First-principles data

[GGA-PBEsol] ordered Ga0.4Al0.6N (#12) (remark: doubtful): directionally averaged hole effective mass (harmonic mean) = 0.693 m0